Formula & Space group & Case & Method & Remark & Result & measured \\
\hline
ZnBe$_{3}$Te$_{4}$(310) slab & P$\bar{4}$3m & - & DFT (r2SCAN) & perhaps lowered by a distortion & surface energy γ 0.60 J/m² & - \\
Al$_{5}$Sb$_{3}$Te$_{3}$ & Cm & - & hybrid DFT (HSE06) & - & calculated minimum direct band gap 1.25 eV; calculated band gap including spin-orbit coupling 1.17 eV; calculated density 4.32 g/cm3; energy relative to the most stable decomposition products 23 meV per atom & - \\
wurtz-stannite AgCd$_{2}$GaS$_{4}$ & - & - & DFT (r2SCAN) & - & high-frequency dielectric constant ε$_{∞}$ (r2SCAN) 5.70 & - \\
PrAl2Si2 (praseodymium aluminum silicide) & P-3m1 & (10-13) slab & DFT (r2SCAN) & - & E$_{vac}$ − E$_{F}$ 4.18 eV & - \\
1T-silicon ditelluride & - & - & r²SCAN, with independent particles & - & film extinction coefficient at 248 nm 3.07; n$_{film}$(248 nm) 1.96 & - \\
Hg$_{4}$CdTeSe$_{4}$ & I$\bar{4}$m2 & - & hybrid DFT (HSE06) & - & average volume per atom 30.5 Å³ per atom & - \\
Tb$_{5}$AsSe$_{5}$ & C2/m & - & r²SCAN with the coupling to phonons & - & electronic heat capacity coefficient calculated with r2SCAN, after any correction for spin-orbit interaction 8.91 mJ/(mol K²) & - \\
Mg2MnPd6 & P42/mnm & - & DFT (r2SCAN) & - & modulus of elasticity in shear 47 GPa; elastic modulus 126 GPa & - \\
brookite (titanium dioxide) & - & (021) face & DFT (r2SCAN) & - & surface energy γ 0.87 J/m² & TiO2 (brookite, Pbca): mean surface energy 1 J/m² (calorimetry) \\
La$_{3}$PtSi$_{2}$ & Pnma & - & DFT-PBEsol & - & formation energy -0.86 eV/atom & - \\
ScNbB$_{3}$ & Cmcm & - & DFT (r2SCAN) & - & intrinsic London penetration depth from r²SCAN, with any correction for spin-orbit coupling 49 nm; intrinsic coherence length ξ$_{0}$ (r²SCAN, SOC-corrected where applicable) 5159 nm; twice the first moment of the Eliashberg function α²F(ω) 989 meV²; r2SCAN logarithmically averaged phonon energy ħω_log, with the spin-orbit coupling correction if any 45.5 meV & - \\
Mg$_{2}$In$_{2}$Se$_{5}$ & P$\bar{3}$m1 & - & AMSET (on r²SCAN's bands) & - & photodiode electron mobility μ$_{n}$ 205.8 cm² V⁻¹ s⁻¹; hole mobility in the photodiode 11.5 cm² V⁻¹ s⁻¹ & - \\
GdCu$_{6}$O$_{8}$I & Fm$\bar{3}$m & - & r²SCAN+U & - & thermal-conductivity-weighted median phonon mean free path Λ$_{50}$ at 300 K (Boltzmann transport, r2SCAN with Hubbard U) 83.0 nm; 4-phonon to total scattering rate ratio τ$_{4ph}$⁻¹/τ$_{tot}$⁻¹ for heat-carrying modes (phonon BTE, r2SCAN+U, 300 K) 5.0 % & - \\
Ti$_{3}$W$_{2}$MoB$_{4}$ & Amm2 & - & DFT (r2SCAN) & - & calculated density 9.48 g/cm3; energy relative to the most stable decomposition products 31 meV per atom; cohesive energy E$_{c}$ 6.73 eV/atom; electronic DOS g(E$_{F}$) 0.26 per eV per atom & - \\
ThRhCd$_{2}$(131) slab & Cmcm & - & DFT (r2SCAN) & - & surface energy γ 1.17 J/m² & - \\
Mn$_{2}$CoAl$_{2}$B$_{2}$ & Cmmm & - & DFT (r2SCAN) & - & magnetic moment 0.00 Bohr magnetons per atom & - \\
columbite-type magnesium metavanadate & - & - & perturbation theory (r²SCAN) & - & ε$_{∞}$ used in AMSET 5.6 & - \\
murdochite-type Ni6MnO8 & Fm-3m & - & DFT (r2SCAN) & - & calculated density 6.24 g/cm3; energy relative to the most stable decomposition products 7 meV per atom; cohesive energy E$_{c}$ 4.94 eV/atom & - \\
Mg$_{2}$V$_{4}$O$_{9}$ & Cc & - & r²SCAN+U & - & calculated density 4.39 g/cm3; energy relative to the most stable decomposition products 34 meV per atom & - \\
AgHg$_{2}$InTe$_{4}$ & I$\bar{4}$2m & - & Boltzmann equation in r²SCAN+rVV10 & - & off-diagonal fraction κ$_{OD}$/κ$_{L}$ at 300 K (BTE, r2SCAN) 12.47 %; average phonon linewidth-to-frequency ratio at 300 K from the Boltzmann transport equation with r2SCAN 5.64 % & - \\
Fe$_{2}$WO$_{6}$ & Pbcn & - & HSE06, on the structure from r²SCAN+U & - & ion-clamped dielectric constant 5.55 & - \\
Cu$_{3}$Ga$_{3}$SiTe$_{8}$ & P$\bar{4}$ & - & hybrid DFT (HSE06) & - & calculated minimum direct band gap 1.70 eV; calculated density 5.61 g/cm3; energy relative to the most stable decomposition products 8 meV per atom & - \\
SrNi$_{2}$Sb$_{2}$(001) slab & I4/mmm & non-spin-polarized & DFT (r2SCAN) & - & E$_{vac}$ − E$_{F}$ 2.36 eV & - \\
CaAg4Al8 & I4/mmm & (211) surface & DFT (r2SCAN) & - & surface energy γ 0.96 J/m² & - \\
BiInS$_{3}$ & Pnma & temperature: 600, bands: hse06, carriers: electrons, doping: 19 & perturbation theory (r²SCAN) & - & ε$_{∞}$ used in AMSET 8.8 & - \\
Sc$_{7}$Al$_{3}$ & Immm & - & DFT (r2SCAN) & - & modulus of elasticity in shear 44 GPa; elastic modulus 109 GPa & - \\
Hg3BeS4 & I-42m & (001) surface & r²SCAN+rVV10 & - & surface energy γ 0.43 J/m² & - \\
Rb$_{2}$GeSe$_{3}$ & C2/m & - & hybrid DFT (HSE06) & - & formation energy -0.98 eV/atom & - \\
Ti2Tc3 & I4/mmm & - & DFT (r2SCAN) & - & formation energy -0.51 eV/atom & - \\
GdRu$_{2}$Al$_{10}$(010) slab & Cmcm & - & DFT (r2SCAN) & - & surface energy γ 1.54 J/m² & - \\
ZrPt & Cmcm & - & DFT (r2SCAN) & - & bulk modulus B$_{0}$ 178 GPa & - \\
Ca$_{3}$Ga$_{2}$N$_{4}$ & C2/c & - & HSE06 with spin-orbit coupling where it matters, averaged at 300 K, over all directions & - & average hole effective mass (HSE06) 0.75 mₑ & - \\